* Mo₄Se₂STe₅ [Cm]: r²SCAN+rVV10 directionally averaged hole effective mass (harmonic mean) 1.384 m_e, energy of mixing ΔE_mix (reference states: Mo₄S₃Te₅ and Mo₄Se₃Te₅, both in space group Cm) 2.014 meV atom⁻¹
* NiBe₆O₈ [Fm3̄m]: HSE06 (remark: doubtful) directionally averaged hole effective mass (harmonic mean) 1.282 m_e
* Al₅PSb₄ [R3m]: PBEsol (remark: doubtful: the gap is so narrow that the bands may be inverted) directionally averaged hole effective mass (harmonic mean) 0.196 m_e
* TlBaAs [P3m1]: r²SCAN+D4 directionally averaged hole effective mass (harmonic mean) 0.310 m_e